Crystal & Case & Method & Remark & Areal density of contacts from the film's O to the electrode's Pt [per nm²] & Shortest length of contacts from the film's O to the electrode's Pt [Å] & Mean length of contacts from the film's O to the electrode's Pt [Å] & Areal density of contacts from the film's Sr to the electrode's Pt [per nm²] & Shortest length of contacts from the film's Sr to the electrode's Pt [Å] & Mean length of contacts from the film's Sr to the electrode's Pt [Å] \\
\hline
a shorted capacitor of tetragonal (P4mm) PbTiO3 (001) between Pt(001) electrodes & 17 cation planes thick, ending in PbO, fcc Pt strained to fit the film, abrupt single-domain model, with Sr in place of all the outermost cations at its top interface, polarized away from the top interface, at the interface that the polarization points away from & r²SCAN+rVV10 & not checked against measurements & 6.6 & 1.97 & 1.97 & 33.2 & 3.00 & 3.63 \\